Calculated properties

formula, case, method, remark, reaction energy for uptake of the ligand [eV]
CuCl2(001), "reaction Cu* + Cl* + CH3COOH(g) → Cu(CH3COO)* + HCl(g) at a top Cu atom (originally bonded to 4 Cl), periodic surface cell, 1.67 nm² in area", rev-vdW-DF2//r2SCAN+rVV10, not checked against measurements; a lower magnetic state may exist; its electronic state is in doubt, 0.60
fivefold site on the (01-12) surface of GaF3, "reaction Ga(C2H5)* + F* + Zn(C2H5)2(g) → Ga(C2H5)2* + ZnF(C2H5)(g) at a top Ga atom (originally bonded to 5 F), periodic surface cell, 2.01 nm² in area", rev-vdW-DF2//r2SCAN+rVV10, not checked against measurements; a state may be metastable, 0.54
amorphous-state ZrF4, "reaction Zr(CO)* + CO(g) → Zr(CO)2* at a top Zr atom (originally bonded to 6 F), periodic surface cell, 1.39 nm² in area", HSE06-D3(BJ)//r2SCAN+rVV10, not checked against measurements; one site of one small amorphous model, -0.33
bare bixbyite Y2O3(111), "reaction Y(dmae)* + Hdmae(g) → Y(dmae)2* + H* (on O) (dmae = 2-dimethylaminoethoxide) at a top Y atom (originally bonded to 5 O), 1.94 nm² cell", rev-vdW-DF2//r2SCAN+rVV10, not checked against measurements; a state may be metastable, -1.89
adatom on Ni(111), "reaction Ni(CO)2* + CO(g) → Ni(CO)3* at the added Ni atom (originally bonded to 3 Ni), periodic surface cell, 1.30 nm² in area", rev-vdW-DF2//r2SCAN+rVV10, not checked against measurements; a ligand lies nearer to the terrace than to the adatom; a state may be metastable, -1.61
(100) surface of β-ZrF4, "reaction Zr(CH3COO)* + F* + CH3COOH(g) → Zr(CH3COO)2* + HF(g) at a top Zr atom (originally bonded to 6 F), periodic surface cell, 1.54 nm² in area", RPBE//r2SCAN+rVV10, not checked against measurements, 0.52
fluorine-terminated m-HfO2(-111) with a F surface density of 18.3 nm⁻², "reaction Hf(CH3COO)3* + F* + CH3COOH(g) → Hf(CH3COO)4* + HF(g) at a top Hf atom (originally bonded to 6 F; already out on the surface, 6.3 Å from its lattice site), on a reconstructed surface, cell area 1.31 nm²", ωB97M-V//r2SCAN+rVV10, "not checked against measurements; crowded by its periodic images; includes a rearrangement of the surface; the surface has many rebuilt forms, and lower ones may exist; the surface is metastable, as it has a lower form", -0.32
CdF2(111), "reaction Cd* + CO(g) → Cd(CO)* at a top Cd atom (originally bonded to 7 F), periodic surface cell, 1.50 nm² in area", r2SCAN+rVV10, not checked against measurements, -0.40